DFT results

crystal	space group	system	functional	result
Hg3SnF6	R-3, No. 148	-	DFT-r2SCAN	computed Kane energy at the minimum direct band gap 3.91 eV
tin monosulfide (SnS)	P21/m, No. 11	gap: HSE06, wavelength: 589, thickness: 500	DFT-r2SCAN	computed Kane energy at the minimum direct band gap 1.48 eV
PTeCl9	Ima2	-	r²SCAN+D4	computed Kane energy at the minimum direct band gap 0.00 eV
HgNbO3	P21/c	-	DFT-r2SCAN	computed Kane energy at the minimum direct band gap 0.04 eV
LiAg3Te4	Pnma, No. 62	-	r²SCAN+rVV10	computed Kane energy at the minimum direct band gap 0.87 eV
TiGeO3	R-3	-	DFT-r2SCAN	computed Kane energy at the minimum direct band gap 0.76 eV
KSnAs	P63mc, No. 186	-	r²SCAN+rVV10	computed Kane energy at the minimum direct band gap 1.75 eV; computed offset of the absorption edge above E_g 0.51 eV
ThBr2Cl2	C2/m	-	r²SCAN+rVV10	computed Kane energy at the minimum direct band gap 0.00 eV
GaSn2Br5	P21/c, No. 14	-	r²SCAN+rVV10	computed Kane energy at the minimum direct band gap 0.08 eV
SrCa2Mg6N6	P-3m1	-	DFT-r2SCAN	computed Kane energy at the minimum direct band gap 3.44 eV
K3PdC2F	P4/mmm, No. 123	-	r²SCAN+rVV10	computed Kane energy at the minimum direct band gap 0.00 eV
Ca4TiN4	P-1, No. 2	-	DFT-r2SCAN	computed Kane energy at the minimum direct band gap 0.08 eV
SnSbSF3	Pm, No. 6	-	DFT-r2SCAN	computed Kane energy at the minimum direct band gap 0.77 eV
tellurium monoiodide (TeI)	C2/m, No. 12	-	r²SCAN+rVV10	computed Kane energy at the minimum direct band gap 0.00 eV
rubidium tetrabromopalladate (Rb2PdBr4)	P4/mmm, No. 123	-	r²SCAN+rVV10	computed Kane energy at the minimum direct band gap 0.00 eV
SbS2	C2/m	gap: HSE06, wavelength: 589, thickness: 500	r²SCAN+rVV10	computed Kane energy at the minimum direct band gap 0.65 eV
SrSn4Ta4O15	P-3m1, No. 164	gap: G0W0, wavelength: 285, thickness: 500	DFT-r2SCAN	computed Kane energy at the minimum direct band gap 0.01 eV
CdGa2Ge2Te2Br2	P-3m1	-	r²SCAN+D4	computed Kane energy at the minimum direct band gap 1.30 eV; computed offset of the absorption edge above E_g 0.44 eV
AsTeI	P3m1, No. 156	-	r²SCAN+rVV10	computed Kane energy at the minimum direct band gap 2.21 eV
ThSeS	Pnma, No. 62	gap: HSE06, wavelength: 589, thickness: 500	DFT-r2SCAN	computed Kane energy at the minimum direct band gap 0.00 eV
Na3Hg6Sn4F23	P1, No. 1	gap: G0W0, wavelength: 589, thickness: 500	DFT-r2SCAN	computed Kane energy at the minimum direct band gap 1.83 eV
CaY2GeCl4	P-3m1, No. 164	gap: G0W0, wavelength: 1064, thickness: 500	DFT-r2SCAN	computed Kane energy at the minimum direct band gap 1.65 eV
ThTe2I2	C2/m, No. 12	-	r²SCAN+D4	computed Kane energy at the minimum direct band gap 0.05 eV
InGaBr4	Pnna	-	r²SCAN+rVV10	computed Kane energy at the minimum direct band gap 0.00 eV